| Formula | Symmetry | System | Method | Calculated bandgap energy [eV] |
|---|---|---|---|---|
| (0 0 1)-oriented HfPtGe surface | Pnma | slab thickness = 15.3 Å | HSE06 | 0.0 |
| Pb5Se2Te3 | R-3m | - | HSE06 | 1.0 |